First-principles data

| Crystal | Space group | Functional | Result |
|---|---|---|---|
| SrPbFe2O6 | Fm-3m | r2SCAN+rVV10 | highest magnetic moment on any atom 3.19 μB; μ_0M 0.81 T; magnitude of the spin polarization at the Fermi level 15 %; energy by which FM order is favored over the best competing order 54 meV per magnetic atom |
| BaBi2O6 | P6_3/mcm | r2SCANh | atomic volume 17.3 A^3/atom |
| Na2CaSbH | P4/mmm | HSE06 | formation enthalpy -0.64 eV atom⁻¹ |
| Zr2TiO3S3 | P31m | r2SCAN+D4 | atomic volume 16.4 A^3/atom |
| EuSb2O4Cl | P4/mmm | r²SCAN | highest magnetic moment on any atom 5.99 μB; μ_0M 0.00 T; energy by which FM order is favored over the best competing order -3 meV per magnetic atom |
| MgFeBeH6 | I-4 | r²SCAN | atomic volume 6.4 A^3/atom |
| CuZn2GaPo4 | Pmn2_1 | r²SCAN | ρ_calc 7.34 g/cm³; ΔE vs. competing phases 42 meV per atom; cohesive energy per atom 2.49 eV atom⁻¹; density of states at the Fermi energy 0.00 per eV per atom |
| Tl3Hf2O4F3 | I4/mmm | r²SCAN | formation enthalpy -2.78 eV atom⁻¹ |
| GeAsF7 | R3m | r2SCAN+rVV10 | atomic volume 16.5 A^3/atom |
| cubic perovskite BaVO3 | - | PBE | net magnetic moment μ 0.00 μB/atom |
| Ce2Ni3Zn14 | R-3m | r²SCAN | atomic volume 15.2 A^3/atom |
| K2Mg3SiP4 | C222 | HSE06 | calculated bandgap energy 1.96 eV |
| LiZn2InSe4 | I-4 | G0W0@r2SCAN | calculated E_g,dir − E_g (G0W0, no excitonic effects) 0.00 eV |
| RbAu3S2 | P-3m1 | HSE06 | calculated bandgap energy 2.61 eV |
| Cs3Cr2F12 | R3m | PBEsol | ρ_calc 3.53 g/cm³; density of states at the Fermi energy 1.79 per eV per atom |
| RaTiS3 | Cmc2_1 | r2SCAN+rVV10 | atomic volume 23.8 A^3/atom |